asymmetric 33° ($\bar{1}$ $\bar{4}$ 5 14)/($\bar{1}$ $\bar{5}$ 6 13) grain boundary in hcp Ru
functional: r2SCAN
distance from the center of the largest interstitial hole to the nearest nucleus: 2.21 Å

Ba$_3$Ga$_2$Al$_3$ intermetallic in P6$_3$/mmc, r2SCAN structure
functional: r2SCAN + Boltzmann transport with a constant mean free path
remark: this method missed its lab check; a component's sign depends on the scattering that is assumed
low-field ordinary Hall constant at 295 K for a field applied along the a direction (positive if hole-like): 10.7 ×10⁻¹⁰ m³/C
low-field ordinary Hall coefficient R$_H$ at 295 K for B ∥ c: 4.70 ×10⁻¹⁰ m³/C
directionally averaged low-field Hall coefficient R$_0$ at T = 295 K: 8.67 ×10⁻¹⁰ m³/C

interstitial O in the subsurface of Si-terminated C54-TiSi$_2$(111), axes a < b < c, the most weakly bound atom of an adsorbed layer of 10.3 O atoms/nm² (7 per cell), with the others left on the surface, most stable site 2.15 to 4.3 Å deep
functional: rev-vdW-DF2
remark: the clean surface is partly reconstructed
largest O-induced displacement of a host atom (all O atoms in the cell combined): 1.05 Å
energy cost of the host-lattice distortion caused by all O atoms in the cell together: 4.68 eV

Mn-doped Σ9 (114)[1$\bar{1}$0] symmetric tilt grain boundary in bcc Mo, substituting for Mo, 1.19 solute atoms per nm²
functional: r2SCAN + Landauer transport
remark: this method missed its lab check on pure metals' clean boundaries; what a magnetic solute adds depends strongly on the functional; the functionals differ on the solute's moment; may not be converged
impurity-induced excess boundary resistance (resistance × area): 0 fΩ m²
AR: 0.891 fΩ m²
electron reflection coefficient R (mean): 52.3 %
Landauer conductance per unit cross-sectional area: 0.5868 ×10¹⁵ S/m²

V_O defect in the interface region of Si$_4$O$_5$N$_2$ on Si(001), 1.9 Å into the amorphous Si4O5N2 from interface 1, total charge 0, reaction: Si-Si + H2 → Si-H + H-Si
functional: r2SCAN
remark: one path at one site in one model; not checked against measurements
forward barrier height: 1.77 eV
backward barrier: 2.12 eV
reaction energy (negative = exothermic): -0.35 eV

amorphous InGaZnO$_4$ quenched at 3 K/ps, O atom (bonded to 2 In and 1 Zn; 3.77 Å from the defect) at interstitial H (charge -1; as H on metal; nearest metals In at 1.8 Å, Ga at 2.1 Å, Ga at 2.6 Å, Ga at 2.8 Å and Ga at 2.8 Å)
functional: r2SCAN
remark: such values missed their lab check; a learned potential made the glass; usually not the lowest form at this charge; includes a lasting rearrangement of the glass; the sign means little, as η is near 1
oxygen-17 quadrupolar coupling C_Q: 4.43 MHz
asymmetry η$_Q$ of the quadrupole coupling tensor: 0.93

gas-phase reaction Al(CH3CH2CH2CH2)(CH3)2 → Al(C2H5)(CH3)2 + C2H4
functional: optB88-vdW//PBE0-D3(BJ)
remark: not checked against measurements
Δ$_r$H(298 K): 97.2 kJ mol⁻¹

O-vacancy defect near the SiO$_2$–4H-SiC(1$\bar{1}$00) interface, 4.6 Å into the amorphous SiO2 from interface 2, at a site bonded to 2 Si
functional: r2SCAN
remark: one site in one model; one charge is only metastable; the same calculation in HSE06 missed its lab check
Fermi level above the 4H-SiC VBM at which charge states 0 and -1 have equal formation energy: 2.89 eV
Fermi level above the 4H-SiC VBM at which charge states -1 and -2 have equal formation energy: 3.44 eV

ruthenium in place of an copper atom in amorphous Cu$_{50}$Ta$_{50}$, mean over sites
functional: RPBE on r2SCAN geometries
remark: not checked against measurements; a learned potential made the glass; only 2 sites gave a value
substitutional defect formation energy (bulk Ru and bulk Cu reservoirs): -0.71 eV

amorphous SiO$_2$ with 4.1 OH/nm², bis(cyclopentadienyl)dimethylhafnium adsorbed on a full inhibitor layer of butylphosphonic acid (bound by BuPO3H2 + OH* → PC4H10O3* + H2O; 3.4 per nm²), less one molecule per cell,, 1.45 nm² cell, gas at 10 Pa
functional: transition-state theory on HSE06-D3(BJ)//r2SCAN+rVV10
remark: not checked against measurements; one patch of a glass that a learned potential made; the slab has a lower form; with estimated vibrations
log10 of the equilibrium fractional coverage by the intact molecule at 250 °C, ignoring reactions: -6.0

reaction Ir(cyclo[CH2CHCHCHCHCH])(MeCp)* → Ir(MeCp)* + cyclo[CH2CHCHCHCHCH]* on Ir(211)
functional: optB88-vdW//rev-vdW-DF2
remark: this method puts whole depositions too far uphill; a pose with a barely broken bond is lower
energy change of the surface reaction, each species adsorbed on its own: -0.75 eV

NiAl intermetallic in Pm$\bar{3}$m, free-standing (110) nanofilm (thickness 1.42 nm), 7 atomic layers, 300 K, current along [001]
functional: r2SCAN
remark: not checked against measurements
ballistic electrical conductance per unit transverse length: 17.8 G₀/nm
ballistic conductance per unit cross-sectional area: 0.973 ×10¹⁵ S/m²
specific ballistic conductance (G/A) divided by its bulk value: 0.985
fraction of bulk conductivity at the same constant scattering time: 0.793

amorphous Al2O3 with 7.2 OH per nm², reaction [C2H5O]* + Mo(NtBu)2(NMe2)2 → NMe2* + [C2H5O]Mo(NtBu)2(NMe2) (Mo(NtBu)2(NMe2)2 = bis(tert-butylimido)bis(dimethylamido)molybdenum) at a full inhibitor layer of ethanol (bound by EtOH + OH* → C2H5O* + H2O; 5.4 per nm²), less one molecule per cell,, 1.11 nm² cell
functional: HSE06-D3(BJ)//r2SCAN+rVV10
remark: not checked against measurements; crowded by its periodic images; from a constrained structure, not a true saddle; one patch of a glass that a learned potential made; the constraint may raise the top; the slab has a lower form
ΔE‡ (from the adsorbed state): 2.02 eV

neutral Cr atom interacting with a neutral Lu atom in vacuum, lowest electronic state found, head-on collision, by centre-of-mass energy
functional: scalar-relativistic ωB97M-V
remark: not checked against measurements
internuclear separation at closest approach for E = 1000 eV: 0.620 Å
internuclear separation at closest approach for E = 3000 eV: 0.4476 Å

the reaction cyclo[CH2CH2CHCHCH]* → CpH* + H* on Si-terminated PtSi(011) (axes b < a < c)
functional: RPBE//rev-vdW-DF2
intrinsic activation energy of the surface step, from the adsorbed reactant: 0.95 eV

isolated slab with 8 metal-atom layers built from bulk ferroelectric Pca21 HfO$_2$ in the (101) orientation, polar axis c, with 4 H2O taken up on each face and 1 × (H⁺ taken off on the positive face and H⁺ added on the negative face) per 36 Å² cell
functional: r2SCAN on r2SCAN+rVV10 geometries
remark: not checked against measurements
surface energy γ (mean of both faces, relative to the crystal and free H2O at 0 K): -0.50 J m-2
formation energy relative to monoclinic P21/c bulk and gas-phase H$_2$O at 0 K: -79.5 meV per cation
ΔE$_{bulk}$ of the parent phase relative to the m-phase (P21/c): 61.7 meV per cation
H$_2$O adsorption energy per cell relative to the bare film (negative = favorable): -11.792 eV

amorphous phase of In-Ga-Zn-O with 4:2:3 cation stoichiometry, O atom (bonded to 2 In and 2 Zn; 3.57 Å from the defect) at interstitial H (charge -1; as H on metal; nearest metals In at 1.9 Å, Ga at 2.0 Å, Ga at 2.1 Å, Ga at 2.8 Å and Zn at 3.4 Å)
functional: r2SCAN
remark: such values missed their lab check; a learned potential made the glass; usually not the lowest form at this charge
oxygen-17 quadrupolar coupling C_Q: 3.07 MHz
asymmetry η$_Q$ of the quadrupole coupling tensor: 0.43

wurtzite GaN with Zn on 25% of the cation sites and Nb on 12.5% of the cation sites, stress-free, one quasi-random Ga30Zn12Nb6N48 cell
functional: PBEsol
remark: not checked against measurements
c-axis longitudinal acoustic velocity with piezoelectric stiffening: 6.98 km/s

amorphous Si$_3$N$_4$ with 4.3 NH$_2$ and 4.3 NH per 100 Å² of surface, reaction N-H* + MoCl5 → N-MoCl4* + HCl at a full inhibitor layer of benzoic acid (bound by PhCOOH + NH2* → C7H5O2* + NH3; 4.3 per nm²), 1.16 nm² cell, gas at 10 Pa
functional: transition-state theory on HSE06-D3(BJ)//r2SCAN+rVV10
remark: not checked against measurements; a higher saddle may lie on the way; an unconfirmed saddle; its edge-sharing tetrahedra may be unusually reactive; one patch of a glass that a learned potential made; the slab has a lower form; with estimated vibrations
log10 of the reaction probability per surface collision at 400 °C: -18.4

4H-SiC(0001) with a monolayer of OH (one on each top Si site), F atom (in HF, which has no bond to the surface; bonded to H; accepting an H bond from O, donating an H bond to O) of reacted F2 (split into F (on Si) and HF (with H from the slab, with no bond to the surface)), coverage 1.02 per nm²
functional: r2SCAN ΔSCF on r2SCAN+rVV10 geometries
remark: an idealized termination; other products may be lower
F 1s core-level binding energy (CLBE, from the surface's pre-adsorption vacuum level, aligned to one measured peak): 690.60 eV

neutral Mo atom interacting with a neutral Ru atom in vacuum, lowest electronic state found, relative to the separate atoms
functional: scalar-relativistic Hartree-Fock
remark: not checked against measurements
interatomic potential energy U(r) at r = 0.3 Å: 10930.4 eV
interatomic potential energy U(r) at r = 0.35 Å: 7483.0 eV
interatomic potential energy U(r) at r = 0.4 Å: 5250.0 eV
interatomic potential energy U(r) at r = 0.45 Å: 3690.0 eV
interatomic potential energy U(r) at r = 0.5 Å: 2675.0 eV
interatomic potential energy U(r) at r = 0.6 Å: 1518.9 eV

W in Im$\bar{3}$m, in tension along [210], other stresses relaxed
functional: r2SCAN
min. phonon freq. (12.5% tensile strain, small-supercell q-points, excl. Γ acoustic modes, imaginary if < 0): 2.17 THz

gaseous Al2(C5H10N)2H4 in the saturated vapor over solid Al2(C5H10N)2H4 (C5H10N has SMILES C1CC[N-]CC1), molecular crystal, space group P21/c, 2 formula units per primitive cell
functional: r2SCAN+rVV10//rev-vdW-DF2
remark: the same calculation in rev-vdW-DF2 missed its lab check on differences between like compounds; melting and decomposition are ignored; a very soft mode may overstate the entropy and pressure
y$_i$ at T$_{sat}$(1 Torr): 1

gaseous Te2, name: ditellurium
functional: ωB97M-V without VV10//ωB97X-D3(BJ)
permanent dipole moment (PDM): 0.01 D

OH adsorbed on the N/Ti-terminated TiN(100) surface
functional: rev-vdW-DF2
net adsorbate charge (Bader partitioning of the electron density): -0.60 e
adsorption-induced work function shift Δφ for a surface area of 1.07 nm² per adsorbate: 0.24 eV
highest harmonic vibrational frequency of the adsorbate: 3736 cm⁻¹

gas-phase reaction SiH3Me + NH3 → SiH3(NH2) + CH4
functional: transition-state theory on CCSD(T)//PBE0-D3(BJ)
remark: not checked against measurements; the barrier from the reactants' complex may be much higher
log10 k$_{eff}$ (s⁻¹) per molecule at 100 Pa co-reactant pressure and 200 °C: -20.6
log10 k$_{eff}$ (s⁻¹) per molecule at 100 Pa co-reactant pressure and 300 °C: -16.4
log10 k$_{eff}$ (s⁻¹) per molecule at 100 Pa co-reactant pressure and 400 °C: -13.5

Zn$_2$SiO$_4$ with an amorphous structure, reaction Si-O + HF → Si-F + H-O of one molecule with one Si-O bond, at one 1.65 Å bond picked for a low product, with the attacked Si bonded to 4 O, and the leaving O to 1 Si and 2 Zn at angles of 119° and 123° to the bond
functional: PBE0-D3(BJ) on r2SCAN+rVV10 geometries
remark: the same calculation in r2SCAN+rVV10 missed its lab check on reaction energies; a learned potential made the glass; other bonds change too; the search is unsure in glasses with a metal; the molecule splits at another bond first
reaction energy relative to the gas-phase molecule and the pristine glass (negative = exothermic): -0.97 eV

bixbyite In2O3 in Ia-3, Al on In's site, on the In site with 6 O neighbours at a mean 2.18 Å, net spin 1 μB at charge +1 and 0 μB at charge 0, in a metastable form at charge +1
functional: HSE06
configuration-coordinate difference ΔQ between the q = +1 and q = 0 equilibrium geometries: 2.68 amu^½ Å
maximum ionic displacement between the +1 and 0 charge states: 0.17 Å

AlMeCl2 adsorbed on bare NiSi(010), in the setting Pnma, whose b is the shortest axis, coverage 0.89 per nm², intact
functional: vdW-DF2
remark: the thin slab distorts; the surface is metastable, as it has a lower form; at best metastable, as a reacted form is lower in r2SCAN+rVV10
min. d(Al–Si), adsorbate Al to surface Si: 2.51 Å

PbS in Fm-3m, (110) surface, 16.9 Å slab, with a stepped cut in a cell of 5.98 × 8.45 Å
functional: r2SCAN
remark: may depend on the slab's thickness; may be a surface state
ionization energy from the highest occupied level: 4.62 eV

adsorbate-free Si(100) with buckled Si-Si dimers in a p(2×2) arrangement, O atom (bonded to C; O-C 1.15 Å; one of 2 alike) of intact adsorbed Co(CO)3(NO), coverage 0.85 per nm²
functional: r2SCAN on r2SCAN+rVV10 geometries
remark: less sure, as electrons probably drifted into a level that the hole pulls down
Bader charge on core-ionised O, counting the hole's positive charge: -0.69 e
ΔN$_{Bader}$ of the adsorbate (core-hole state minus ground state, overestimates charge transfer): 0.48

amorphous phase of In-Ga-Zn-O with 1:3:2 cation stoichiometry, O atom (bonded to 2 In and 1 Ga at 1.84 to 2.11 Å), defect-free, quenched sample 2
functional: LAK on r2SCAN geometries
remark: such values missed their lab check; a learned potential made the glass
oxygen-17 quadrupolar coupling C_Q: 4.81 MHz